Simulation summary

We ran r²SCAN on an added sulfur atom in amorphous Ta₂N (averaged over amorphous models, bottleneck saddle of the minimum-barrier percolation path) (remark: a learned potential made the glass) and found that its distance from S to the nearest host atom is 2.28 Å and its coordination number of S is 6.